Task: estimate the HSE06 result for Al on Si's site next to Mg on Si's site in 4H-SiC (P63mc) (in its lowest form at each charge) (remark: the spin is unsure; not checked against measurements).
Answer: ΔEf (q = 0) at a hydrostatic volume change ΔV/V0 = -1.5% 242 meV, ΔEf (q = 0) at a hydrostatic volume change ΔV/V0 = +1.5% -241 meV, E_form(ε_biax = -2%) − E_form(ε_biax = 0), (001) plane, q = 0 559 meV, E_form(ε_biax = +2%) − E_form(ε_biax = 0), (001) plane, q = 0 -617 meV, ΔE_form (-1% strain, uniaxial stress ∥ [100], q = 0, most stable orientation) 103 meV and ΔE_form (+1% strain, uniaxial stress ∥ [100], q = 0, most stable orientation) -128 meV

Q: What does HSE06 give for the V_B-As_B associate in cubic BAs (#216) (most stable geometry for each charge state) (remark: the spin is unsure; not checked against measurements)?
A: The E_f(strained) − E_f(unstrained) for q = +1 at EF = E_VBM, hydrostatic ΔV/V0 = -1.5% is 191 meV, the E_f(strained) − E_f(unstrained) for q = +1 at EF = E_VBM, hydrostatic ΔV/V0 = +1.5% is -196 meV, the ΔEf at -2% biaxial strain in the (001) plane, lowest-energy defect orientation, q = +1, EF = E_VBM is 250 meV, the ΔEf at +2% biaxial strain in the (001) plane, lowest-energy defect orientation, q = +1, EF = E_VBM is -316 meV, the formation enthalpy change of the defect in charge state +1 with uniaxial loading along [110] to -1% strain, preferred orientation, Fermi energy at the valence-band edge is 118 meV and the formation enthalpy change of the defect in charge state +1 with uniaxial loading along [110] to +1% strain, preferred orientation, Fermi energy at the valence-band edge is -87 meV.

Q: What does HSE06 give for Al on Sc's site next to F on O's site in cubic Sc2O3 (Ia-3) (in its lowest form at each charge) (remark: not checked against measurements)?
A: The E_f(strained) − E_f(unstrained) for q = +1 at EF = E_VBM, hydrostatic ΔV/V0 = -1.5% is -116 meV, the E_f(strained) − E_f(unstrained) for q = +1 at EF = E_VBM, hydrostatic ΔV/V0 = +1.5% is 106 meV, the ΔEf at -2% biaxial strain in the (001) plane, lowest-energy defect orientation, q = +1, EF = E_VBM is -144 meV, the ΔEf at +2% biaxial strain in the (001) plane, lowest-energy defect orientation, q = +1, EF = E_VBM is 176 meV, the formation enthalpy change of the defect in charge state +1 with uniaxial loading along [110] to -1% strain, preferred orientation, Fermi energy at the valence-band edge is -50 meV and the formation enthalpy change of the defect in charge state +1 with uniaxial loading along [110] to +1% strain, preferred orientation, Fermi energy at the valence-band edge is 24 meV.

Q: What does HSE06 give for the F_i-Zn_Ga associate in wurtzite GaN (#186) (most stable geometry for each charge state) (remark: the pair may not be bound; not checked against measurements)?
A: The E_f(strained) − E_f(unstrained) for q = -2 at EF = E_VBM, hydrostatic ΔV/V0 = -1.5% is 209 meV, the E_f(strained) − E_f(unstrained) for q = -2 at EF = E_VBM, hydrostatic ΔV/V0 = +1.5% is -205 meV, the formation enthalpy change of the defect in charge state -2 with -2% equibiaxial strain in the (001) plane, Fermi energy at the valence-band edge is 312 meV, the formation enthalpy change of the defect in charge state -2 with +2% equibiaxial strain in the (001) plane, Fermi energy at the valence-band edge is -607 meV, the formation enthalpy change of the defect in charge state -2 with uniaxial loading along [100] to -1% strain, preferred orientation, Fermi energy at the valence-band edge is -24 meV and the formation enthalpy change of the defect in charge state -2 with uniaxial loading along [100] to +1% strain, preferred orientation, Fermi energy at the valence-band edge is -135 meV.